## TlGeTeO6 (P312, No. 149)
r²SCAN+rVV10 results
volume: 13.5 Å³ per atom

## (201) CuBa2P2 surface (C2/m, No. 12)
r²SCAN+rVV10 results
surface energy: 0.71 J/m²

## ScAl2Se4 (P-3m1)
r²SCAN+rVV10 results
volume: 24.2 Å³ per atom

## Rb4Ba4TiNb2WO17 (P1, No. 1)
r²SCAN results
shear modulus: 24 GPa
Young's modulus: 61 GPa